DFT results

crystal, symmetry, system, method, remark, result
GeTiO4, Pmmm, -, LAK, doubtful: it includes the strain energy of another functional's geometry, formation enthalpy -2.61 eV per atom
HfSn2SiO8, Immm, "(001) surface, 10.0 Å film", HSE06 hybrid DFT, -, VBM depth below vacuum 7.90 eV
TaGaBaO5(010) slab, C2/c, film thickness 9.4 Å, DFT (PBEsol), -, calculated lowest direct band-gap energy E_dir 1.483 eV
Mo2Al, P-3m1, "(10-11) surface, 6.6 Å film", r2SCAN meta-GGA, -, WF 3.89 eV
SnTi4SiN2, P-6m2, -, r2SCAN meta-GGA, -, D(E) averaged from about 0.4 eV below to about 0.4 eV above EF 0.550 states/eV per atom
dibarium titanate, P21/c, "Ga atom occupying a Ti lattice site, 1/4 substitution", r²SCAN+rVV10, -, total spin magnetic moment of the cell 1 Bohr magnetons; largest single-site spin moment (m_max) 0.656 Bohr magnetons
Sn3IrLa, -, "film with its surfaces parallel to the (100) planes, ~10 Å thick, indexed on the ordered crystal's axes, outermost Sn replaced by Al", HSE12, -, calculated band-gap energy 0.00 eV
La2Zn5Al3, C222, "Si substituting for Al (5-fold site), 1 in 9", r2SCAN meta-GGA, -, D(E) averaged from about 0.4 eV below to about 0.4 eV above EF 0.386 states/eV per atom